Computed values

Interstitial O in Ta5N6 (P63/mcm) (under 1 bar each of H2O and H2, if no compound forms) was studied in RPBE on rescaled r2SCAN geometries (remark: not checked against measurements; the real crystal is probably full of vacancies, unlike this ideal one), where its log10 of the oxygen solubility (atoms per host atom) at 100 °C equals -48.0, its log10 of the oxygen solubility (atoms per host atom) at 400 °C equals -27.8 and its log10 of the oxygen solubility (atoms per host atom) at 800 °C equals -18.2.
O trapped at a vacancy in Re (P63/mmc) (vacancies in equilibrium, under 1 bar each of H2O and H2, if no compound forms) was studied in r2SCAN (remark: not checked against measurements), where its log10 of the oxygen solubility (atoms per host atom) at 100 °C equals -48.1, its log10 of the oxygen solubility (atoms per host atom) at 400 °C equals -27.5 and its log10 of the oxygen solubility (atoms per host atom) at 800 °C equals -17.8.
Interstitial O in V2AlC (P63/mmc) (under 1 bar of O2, if no compound forms) was studied in r2SCAN+rVV10 on rescaled r2SCAN geometries (remark: not checked against measurements; beyond the dilute limit, so only a formal value), where its log10 of the oxygen solubility (atoms per host atom) at 100 °C equals 40.9, its log10 of the oxygen solubility (atoms per host atom) at 400 °C equals 20.2 and its log10 of the oxygen solubility (atoms per host atom) at 800 °C equals 10.7.